compound; case; functional; remark; result
amorphous Al2O3 with 7.2 OH per nm²; Mo atom (bonded to 4 N) of intact adsorbed Mo(NMe2)4, coverage 0.90 per nm²; PBEsol ΔSCF on r²SCAN+rVV10 geometries; "its lab check passed, but had no case like this; one small patch, and a learned potential made the glass; the surface is metastable, as it has a lower form; its calibration, in a metal, may not carry over; at best metastable, as a reacted form is lower; less sure for a transition metal in a compound"; core-level Mo 3d5/2 binding energy (from the vacuum level of the adsorbate-free surface, calibrated to one measured line) 234.07 eV
bare Mo(110); "surface Mo atom (bonded to H and 10 Mo; level with the adsorbate-free surface's top heavy atom) beside reacted SiH2 (split into SiH (on Mo) and H (on Mo)), coverage 0.89 per nm²"; r²SCAN ΔSCF on r²SCAN+rVV10 geometries; "its lab check passed, but had no case like this; other products may be lower"; "core-level Mo 3d5/2 binding energy (from the Fermi level, calibrated to one measured line) 227.72 eV; core-level Mo 3d5/2 binding-energy shift (relative to the substrate's own line) -0.17 eV; initial-state part of the Mo 3d5/2 shift (relative to the substrate's own line) -0.06 eV; final-state (screening) part of the Mo 3d5/2 shift (relative to the substrate's own line) -0.11 eV"